First-principles data

r2SCAN+D3(BJ) predicts that the D023 Al$_3$Zr(100) surface (space group I4/mmm) (t$_{film}$ = 4.0 Å) has a WF of 3.98 eV. Experimentally, Al3Zr (phase not stated) has a work function of 3.31 eV (1400 K, approximate).
PET-OMAD-S (machine-learned potential) gives La$_3$Ca$_5$Sr$_6$ (space group Pm) a polycrystalline shear modulus in the Voigt-Reuss-Hill approximation of 7.24 GPa, an aggregate Young's modulus Y (VRH) of 18.92 GPa, a frequency of the highest optical mode at Γ in the computed cell of 156.2 cm⁻¹ and a mixing enthalpy with respect to R3m Sr$_3$Ca$_4$ and R3m Sr$_3$La$_4$ of 73.96 meV atom⁻¹.
PBE+D3 predicts that a two-dimensional (2D) nanosheet of InAuSe$_2$ (space group R3m) (1-layer) has a N(E) within ~0.2 eV of E$_F$ of 0.088 states/eV per atom.
HSE06@PBE gives the ZrNa$_4$CO$_6$(100) surface (space group C2) (t$_{film}$ = 9.3 Å) a calculated energy band gap of 4.35 eV.
PBE predicts that Cu$_\text{Mg}$ in Mg$_2$CdO$_3$ (space group I$\bar{4}$m2) (10% Cu doping) has a unit-cell parameter a of 3.409 Å, a c-axis length of 14.07 Å, a ⟨d$_{NN}$⟩ (dopant site, 4-fold coordination) of 2.017 Å and a per-atom volume change ΔV/V$_0$ of -0.234 %.
HSE06@PBE gives a two-dimensional (2D) nanosheet of PtZrS$_2$Se$_2$ (space group Pm) (2L) (remark: doubtful) an IP of 5.43 eV.
r²SCAN gives V$_\text{N}^{0}$ (next to 5 Sc and 1 Y) in Sc$_4$YN$_5$ (space group I4/mmm) (50-atom supercell, referenced to the pure elements) a ΔE$_f$ of 3.72 eV.
LAK predicts that the (0001) surface of α-quartz SiO2 (space group P3121) (9.1 Å film) has an EA of 4.53 eV. When SiO2 (amorphous) is measured, the electron affinity is 0.9 eV (298 K).
MS2 predicts that K3Mg2CdF9 (space group P-3m1) (remark: doubtful: it includes the strain energy of another functional's geometry) has a ΔE$_f$ of -2.93 eV/atom.
PBEsol predicts that the CdLiO$_2$(11$\bar{2}$0) surface (space group R$\bar{3}$m) (t$_{film}$ = 6.4 Å) has a N(E) within ~0.2 eV of E$_F$ of 0.795 states/eV per atom.
PBE+D3(BJ) gives N substituting for O (site 2 of 4) in CdZn3O4 (space group P3m1) (1 in 16) a calculated HOMO-LUMO energy gap ΔE$_{HL}$ of 0.000 eV.
rigid-ion Morse (force field) predicts that ordered Mg$_{1.5}$Zn$_{0.5}$SnO$_4$ (space group Pm) has a polycrystalline shear modulus in the Voigt-Reuss-Hill approximation of 56.73 GPa, an aggregate Young's modulus Y (VRH) of 149.9 GPa, a frequency of the highest optical mode at Γ in the computed cell of 795.9 cm⁻¹, a mixing enthalpy with respect to Pbam Mg$_2$SnO$_4$ and Pbam Zn$_2$SnO$_4$ of 2.203 meV atom⁻¹, a ν$_{VRH}$ of 0.322 and a polycrystalline P-wave velocity of 6.334 km s⁻¹.
BLYP predicts that La$_2$PbO$_4$ (space group Cmcm) has an average volume per atom of 19.1 Å3/atom.
PW91 predicts that V$_\text{Cl}^{0}$ in AgLiCl$_2$ (space group R$\bar{3}$m) (28 atoms per supercell) has a total spin magnetic moment of the cell of 0.928 μ_B and a largest local spin magnetic moment μ$_{spin}$ of 0.176 μ_B.
PBE predicts that the (11-20) surface of In3As2Sb (space group P3m1) (8.8 Å film) has a calculated smallest direct gap of 0.793 eV.
PET-OMAD-S (machine-learned potential) gives a neutral Mo-on-Al antisite in MoAl12 (space group Im-3) (26-atom cell, Al-rich) a ΔE$_f$ of 1.67 eV.